Simulation summary

Q: What does HSE06 on r2SCAN+rVV10 geometries give for a polar o-phase (Pca21) Hf$_{0.5}$Zr$_{0.5}$O$_2$ (011) film with 8 layers of metal ions and vacuum on both sides (P ∥ c, alternating Hf/Zr planes, 2 × (OH⁻ on the P+ face, H⁺ on the P− face) adsorbed per 37 Å²) (remark: not checked against measurements; the bare film is only metastable; it may have no barrier to the lower form; sensitive to the arrangement of H; only metastable)?
A: The change in ionisation energy from the bare film (from the bulk band edge, mean of both faces) is -0.65 eV.

Task: estimate the HSE06 on r2SCAN+rVV10 geometries result for a polar o-phase (Pca21) ZrO$_2$ (011) film with 8 layers of metal ions and vacuum on both sides (polar axis c, 1 O²⁻ added on the positive face and 1 O²⁻ removed from the negative face per 38 Å² cell) (remark: not checked against measurements; the bare film is only metastable; it may have no barrier to the lower form; only metastable).
Answer: change in ionisation energy from the bare film (from the bulk band edge, mean of both faces) 0.26 eV